{"formula": "Al₅Sb₃PAs", "sg": "P1", "xc": "GGA-PBE", "hole effective mass mh* harmonically averaged over directions [m_e]": 0.244, "Al₅P₄As–Al₅Sb₄As mixing energy (I4̄ endmembers as reference) [meV/atom]": 18.96}
{"formula": "WMoO6", "sg": "Pmc21", "case": "sheet, 1 layer", "xc": "DFT-LDA", "remark": "doubtful: it includes the strain energy of another functional's geometry", "cleaving energy [J/m2]": 0.3}
{"formula": "AgInSTe", "sg": "R3m", "case": "(112̄0) face, d_slab = 4.0 Å", "xc": "GGA-PBEsol", "specific surface energy [J/m2]": 0.2}
{"formula": "Sc₆In₂CN", "sg": "Fm3̄m", "case": "substitutional cadmium impurity at the indium site, on 1 of 8 sublattice sites", "xc": "GGA-PBE", "a-axis lattice constant [Å]": 9.021, "avg. dopant–NN distance (12 neighbors) [Å]": 3.177, "change in average atomic volume [%]": 0.028}
{"formula": "ThCr2Si2-type BaRu2As2", "sg": "I4/mmm", "case": "(101) surface, 7.9 Å film", "xc": "r²SCAN", "electronic density of states near the Fermi level (within about 0.2 eV) [states/eV per atom]": 0.817}
{"formula": "rutile (TiO₂)", "case": "(001) face, d_slab = 5.9 Å", "xc": "GGA-PBEsol", "specific surface energy [J/m2]": 1.1, "measured": "TiO2 (rutile, P42/mnm): mean surface energy 2.2 J/m² (calorimetry)"}
{"formula": "rhombohedral Bi2Se3", "sg": "R-3m", "case": "sheet, 1 layer", "xc": "PBE+D3(BJ)", "E_vac − E_VBM [eV]": 6.0}
{"formula": "pyrite-type PtBi₂", "sg": "Pa3̄", "xc": "DFT-LDA", "electronic density of states near the Fermi level (within about 0.4 eV) [states/eV per atom]": 0.415}
{"formula": "diamond-cubic Ge", "sg": "Fd-3m", "case": "(110) surface, 4.0 Å film, hydrogen-capped", "xc": "RPBE", "electron affinity (EA) [eV]": 3.2}
{"formula": "MgIn₂HfO₆", "sg": "P3̄m1", "xc": "r²SCAN", "volume per atom [Å3/atom]": 13}
{"formula": "SnSi₃C₄", "sg": "P3m1", "case": "substitutional nitrogen impurity at the carbon site (site 3 of 4), 6.25% N-doped", "xc": "GGA-PBEsol", "a-axis lattice constant [Å]": 3.202, "lattice parameter c [Å]": 10.49, "avg. dopant–NN distance (4 neighbors) [Å]": 1.964, "change in average atomic volume [%]": -0.456}
{"formula": "CrB-type CaSi", "case": "(001) face, d_slab = 3.9 Å", "xc": "RPBE", "electronic density of states near the Fermi level (within about 0.2 eV) [states/eV per atom]": 1.212}
{"formula": "Hf2Ti3CN4", "sg": "R-3m", "xc": "GGA-PBEsol", "electronic density of states near the Fermi level (within about 0.4 eV) [states/eV per atom]": 0.357}
{"formula": "γ-P₃N₅", "xc": "GGA-PBEsol", "remark": "doubtful: it includes the strain energy of another functional's geometry", "E_f [eV per atom]": -0.4, "measured": "P3N5 (phase not stated): formation enthalpy -71.4 kcal/mol (298 K)"}
{"formula": "θ-TaN", "sg": "P-6m2", "xc": "GGA-PBEsol", "electronic density of states near the Fermi level (within about 0.4 eV) [states/eV per atom]": 0.059}
{"formula": "AgLiCl₂", "sg": "R3̄m", "case": "(101̄0) face, d_slab = 6.4 Å", "xc": "HSE03", "theoretical minimum vertical band gap [eV]": 2.437}
{"formula": "Ni₆InSnBiSb", "sg": "Pmm2", "xc": "GGA-PBEsol", "volume per atom [Å3/atom]": 15}
{"formula": "In₃GaPAs₃", "sg": "Pmm2", "case": "neutral antisite arsenic on the gallium sublattice, calculated in a cell of 32 atoms", "xc": "GGA-PBEsol", "average nearest-neighbor outward relaxation at the defect site [Å]": 0.108, "maximum host-atom displacement [Å]": 0.135}
{"formula": "Ga4AlSb5", "sg": "Imm2", "case": "(100) surface, 4.3 Å film", "xc": "r²SCAN", "E_vac − E_VBM [eV]": 5.1}
{"formula": "CoNi₂Al₃", "sg": "P3̄m1", "case": "substitutional gallium impurity at the aluminum site (next to 2 Co and 6 Ni), on 1 of 18 sublattice sites", "xc": "PET-OMat-S (machine-learned potential)", "substitution energy E_sub [eV]": 0.6}
{"formula": "Ti₂NbTa₂C₅", "sg": "R3m", "case": "substitutional nitrogen impurity at the carbon site (next to 3 Nb and 3 Ta), 20% N-doped", "xc": "r²SCAN", "remark": "doubtful: the average over energy may be far from the value at the Fermi level itself, and can even change the other way", "electronic density of states near the Fermi level (within about 0.4 eV) [states/eV per atom]": 0.304}
{"formula": "WC-type NbN", "sg": "P6̄m2", "case": "neutral missing nitrogen atom, calculated in a cell of 36 atoms", "xc": "PBE+rVV10L", "remark": "doubtful", "electronic density of states near the Fermi level (within about 0.4 eV) [states/eV per atom]": 0.227}
{"formula": "breithauptite (NiSb)", "sg": "P63/mmc", "case": "(10-10) surface, 13.7 Å film", "xc": "GGA-PBE", "avg. NN distance rNN [Å]": 2.567, "film thickness measured between the outermost atomic centers [Å]": 12.37, "shortest interatomic distance d_min [Å]": 2.518}
{"formula": "Sc₂Ge₂Se₂S₃", "sg": "P3m1", "xc": "rVV10", "volume per atom [Å3/atom]": 23}
{"formula": "GeC", "sg": "Cm", "case": "substitutional antimony impurity at the germanium site (site 5 of 5), on 1 of 15 sublattice sites", "xc": "r2SCAN+rVV10", "remark": "doubtful", "net spin magnetic moment per cell [μB]": 0.138, "maximum local spin moment [μB]": 0.008}
{"formula": "MgFeB₄", "sg": "P6/mmm", "xc": "SevenNet-l3i5 (machine-learned potential)", "remark": "without LO-TO splitting", "highest-frequency Γ mode without LO–TO splitting [1/cm]": 780}
{"formula": "K2Sn2O3", "sg": "I213", "case": "neutral K interstitial, 28-atom cell", "xc": "GGA-PBEsol", "theoretical width of the largest electronic gap close to EF [eV]": 1.109, "theoretical highest occupied to lowest unoccupied eigenvalue gap [eV]": 0.000}
{"formula": "ZrGe₂Si₃N₈", "sg": "C2/m", "xc": "rSCAN", "theoretical energy gap [eV]": 1.6}
{"formula": "NiAs-type CrTe", "sg": "P6₃/mmc", "case": "(112̄0) face, d_slab = 6.2 Å", "xc": "GGA-PBE", "theoretical energy gap [eV]": 0.0, "measured": "bulk CrTe (B8_1 (NiAs type), P63/mmc): band gap 0 eV (metallic, no gap)"}
{"formula": "Ga₂AlN₃", "sg": "P3m1", "case": "(112̄0) face, d_slab = 4.8 Å", "xc": "WC", "electron affinity (EA) [eV]": 4.1}
{"formula": "GeSi₉C₂", "sg": "Pm", "case": "substitutional phosphorus impurity at the silicon site (site 3 of 9), on 1 of 18 sublattice sites", "xc": "GGA-PBEsol", "substitution energy E_sub [eV]": 0.9}
{"formula": "Bi4SSe5", "case": "Ga substituting for Bi (site 2 of 4) in a sheet, 1 in 8", "xc": "GGA-PBEsol", "theoretical width of the largest electronic gap close to EF [eV]": 0.956, "theoretical highest occupied to lowest unoccupied eigenvalue gap [eV]": 0.956}